With r2SCAN, we obtain for Pr₃Ni₆Si₂ in Im-3m, no. 229 a Re εr at 633 nm wavelength of -14 and an ε2 at 633 nm of 25. With r2SCAN, we obtain for Ni₆GaSn in P4/mmm, no. 123 an average QTAIM atomic volume of Ni of 11.5 Å^3, an average QTAIM atomic volume of Ga of 11.1 Å^3 and an average QTAIM atomic volume of Sn of 14.6 Å^3. Calculations on PrPtSn in Pnma, no. 62 with r2SCAN yield a second-order elastic constant C11 of 157 GPa, a second-order elastic constant C12 of 58.6 GPa, a second-order elastic constant C13 of 71.4 GPa, a second-order elastic constant C22 of 174 GPa, a second-order elastic constant C23 of 104 GPa and a second-order elastic constant C33 of 162 GPa. With r2SCAN, we obtain for Y₃Pt₂Sn₄ in C2/m, no. 12 an interband ε2 at 3 eV of 13 and an interband ε2 at 5 eV of 8.3.